Computed values

| compound | space group | method | calculated minimum direct energy gap [eV] |
|---|---|---|---|
| Au7LiO4 | No. 12 | PBE0@PBE | 2.056 |